Within PBEsol, In2GaAlO6 (space group R3, rhombohedral) is found to have a V/N of 10.6 Å³/atom. Hf2Ti2NbN5 (space group Imm2, orthorhombic) was studied in PBEsol, where its D(E) averaged from about 0.4 eV below to about 0.4 eV above EF equals 0.415 states/eV per atom. InGa2AlP4 (space group C2, monoclinic) was studied in PBEsol, where its V/N equals 21.4 Å³/atom. Bromine replacing selenium (Br_Se) (site 4 of 4) in Pt3S2Se4 (space group P3m1, trigonal) (doped with 6.25% bromine) was studied in r²SCAN+D3(BJ)-ATM (remark: doubtful: it relaxed to a cell whose proportions differ from the given one's by over 8%), where its D(E) averaged from about 0.4 eV below to about 0.4 eV above EF equals 0.165 states/eV per atom. Within LDA, a sheet of MgP2SnS6 (space group C2, monoclinic) (thickness 1 layer) is found to have a CBM depth below vacuum of 3.99 eV. InAlSb2(110) surface (space group I-42d, tetragonal) (6.7 Å thick film) was studied in revPBE+D3(BJ), where its CBM depth below vacuum equals 4.35 eV. Within PBEsol, CdZnNCl(11-20) surface (space group R3m, rhombohedral) (3.5 Å thick film) is found to have a CBM depth below vacuum of 4.03 eV. Within SevenNet-l3i5 (machine-learned potential), In4GaAs5 (space group R3m, rhombohedral) is found to have a lowest zone-center optical phonon frequency (negative if imaginary) of 32.01 cm-1. Within MACE-MPA-0 (machine-learned potential), Ti2NbAl3(10-10) surface (space group P-3m1, trigonal) (3.9 Å thick film) is found to have a surface formation energy of 1.75 J m⁻². TaW6(001) surface (space group C2/m, monoclinic) (14.0 Å thick film) was studied in r2SCAN, where its D(E) averaged from about 0.2 eV below to about 0.2 eV above EF equals 0.523 states/eV per atom. PtCdAl2(10-10) surface (space group P-3m1, trigonal) (14.2 Å thick film) was studied in PBEsol, where its D(E) averaged from about 0.2 eV below to about 0.2 eV above EF equals 0.341 states/eV per atom. θ-Al2O3(110) surface (space group C2/m, monoclinic) (11.4 Å thick film) was studied in HSE06@PBE, where its CBM depth below vacuum equals 2.78 eV. Measurements on Al2O3 (phase not stated) find an electron affinity of 1.92 eV. Cu2As(100) surface (space group P4/nmm, tetragonal) (9.4 Å thick film) was studied in PBEsol, where its workfunction equals 4.87 eV. hexagonal close-packed Na(0001) surface (9.3 Å thick film) was studied in PBEsol+D3(BJ), where its surface formation energy equals 0.35 J m⁻². As measured, Na (bcc, Im-3m) has a mean surface energy of 0.273 J/m² (polycrystal, ultrasonic measurement). HfZr2TiN4 (space group Cmmm) was studied in PET-MAD-S 1.6 (machine-learned potential), where its isotropic shear modulus μ (Hill approximation) equals 136.7 GPa and its E_Hill equals 339.3 GPa. Nitrogen replacing oxygen (N_O) (site 2 of 4) in HfSi3O8 (space group P2/m, monoclinic) (doped with 6.25% nitrogen) was studied in PBE (remark: doubtful), where its largest atomic spin magnetic moment equals 0.230 μ_B. IrCo2Ni(110) surface (space group Pmmm, orthorhombic) (6.3 Å thick film) was studied in r2SCAN (remark: not the ground state), where its workfunction equals 5.08 eV. Germanium replacing arsenic (Ge_As) in SrPtAs (space group P63/mmc, hexagonal) (substituted fraction x = 1/8) was studied in PBE, where its a-axis lattice constant equals 4.302 angstrom, its unit-cell edge length c equals 9.052 angstrom, its average distance from the impurity site to the 3 nearest atoms equals 2.431 angstrom and its per-atom volume change ΔV/V0 equals -0.071 %. HfZrTi2O8 (space group I-4, tetragonal) was studied in PBEsol, where its mean high-frequency relative permittivity equals 5.977, its directionally averaged long-wavelength refractive index equals 2.445 and its birefringence n∥ − n⊥ relative to the optic axis equals -0.195. Within PBEsol, neutral molybdenum on the cobalt site (Mo_Co) in HfMoCo4 (space group F-43m, cubic) (24 atoms/cell) is found to have a D(E) averaged from about 0.4 eV below to about 0.4 eV above EF of 1.444 states/eV per atom, a spin polarization around the Fermi energy of -0.82 %, a cell spin magnetic moment of 0.646 μ_B and a largest atomic spin magnetic moment of 0.067 μ_B. Barium replacing cesium (Ba_Cs) in CsKF2 (space group P4/mmm, tetragonal) (substituted fraction x = 1/8) was studied in PBE, where its a-axis lattice constant equals 4.157 angstrom, its unit-cell edge length c equals 5.847 angstrom, its average distance from the impurity site to the 6 nearest atoms equals 2.649 angstrom and its per-atom volume change ΔV/V0 equals 1.513 %. Within PBEsol, RuNi2Al3 (space group Cmmm, orthorhombic) is found to have a formation enthalpy of -0.69 eV per atom. InPS4 (space group I-4, tetragonal) was studied in LDA, where its a-axis lattice constant equals 5.515 angstrom and its unit-cell edge length c equals 8.911 angstrom. Experimentally, it has a = 5.59 Å (tetragonal). WMoSi4 (space group Cmmm, orthorhombic) was studied in PBE, where its isotropic shear modulus μ (Hill approximation) equals 185.0 GPa and its E_Hill equals 430.0 GPa.